DFT results

r2SCAN meta-GGA predicts that Hf₂ZrFe₉ (space group R-3m, No. 166) has a formation energy of -0.17 eV/atom.

r2SCAN meta-GGA gives Tb₂Au₂Zn₁₅ (space group R-3m, No. 166) a formation energy of -0.33 eV/atom.

r2SCAN meta-GGA gives TlCu₃Se₃ (space group R-3, No. 148) a formation energy of -0.26 eV/atom.

HSEsol predicts that Mg₈Hg₈Zn₁₅SnSe₃₂ (space group P-4, No. 81) has a formation energy of -0.82 eV/atom.

r2SCAN meta-GGA gives ScZr₂In (space group P4/mmm, No. 123) a formation energy of -0.29 eV/atom.

r2SCAN meta-GGA gives Ca7MgTa32O88 (space group P312) (no spin) a formation energy of -3.20 eV/atom.

r2SCAN meta-GGA gives Zr4Ga3Ge (space group Imm2) a formation energy of -0.79 eV/atom.

r2SCAN meta-GGA gives Y₃GeO₇ (space group C222₁, No. 20) a formation energy of -3.10 eV/atom.